formula  case  theory  remark  jump barrier into an adjacent niobium vacancy [eV]
Bi-for-Nb substitution in amorphous Ni60Nb40  mean over sites  PBEsol on r2SCAN geometries  not checked against measurements; a learned potential made the glass; only 2 sites gave a value; sites were chosen for an easy hop of the host's atom  0.35